Computed values

When the C_i defect in monoclinic HfO2 (net spin 1 μB at charge -3 and 0 μB at charge -4, in a metastable form at charge -3) is calculated with HSE06 (remark: one charge is never the lowest (negative U); the same atoms are lower as another defect; the host also self-traps holes; such energies were too low in their lab check), the vertical luminescence energy for valence-band hole capture, initial defect charge -4 is 2.66 eV and the vertical optical transition energy for hole ionization at q = -3 is 5.24 eV.

When the Ni_Si defect in 4H-SiC (space group P63mc, No. 186) (on the hexagonal site of Si, net spin 3 μB at charge -1 and 2 μB at charge -2) is calculated with HSE06 (remark: such energies were too low in their lab check), the Eem^vert (e⁻ capture, initial q = -1) is 0.57 eV, the vertical photoionisation energy for electron release from charge state -2 is 1.17 eV, the vertical luminescence energy for valence-band hole capture, initial defect charge -2 is 1.97 eV and the vertical optical transition energy for hole ionization at q = -1 is 2.57 eV.

When the V_Si-In_Si associate in diamond cubic Si (net spin 1 μB at charge 0 and 2 μB at charge -1) is calculated with HSE06 (remark: it has rearranged away from the named sites; the spin is unsure; such energies were too low in their lab check), the Eem^vert (e⁻ capture, initial q = 0) is 0.51 eV, the vertical photoionisation energy for electron release from charge state -1 is 0.58 eV, the vertical luminescence energy for valence-band hole capture, initial defect charge -1 is 0.56 eV and the vertical optical transition energy for hole ionization at q = 0 is 0.63 eV.

We ran HISS on the H_i-P_Si associate in β-Si3N4 (space group P63/m, No. 176) (net spin 0 μB at charge +2 and 1 μB at charge +1, in a metastable form at charge +1) (remark: one charge is never the lowest (negative U); the pair isn't bound at some charges; such values missed their lab check) and found that its Eem^vert (e⁻ capture, initial q = +2) is 0.69 eV, its vertical photoionisation energy for electron release from charge state +1 is 3.90 eV, its vertical luminescence energy for valence-band hole capture, initial defect charge +1 is 2.72 eV and its vertical optical transition energy for hole ionization at q = +2 is 5.93 eV.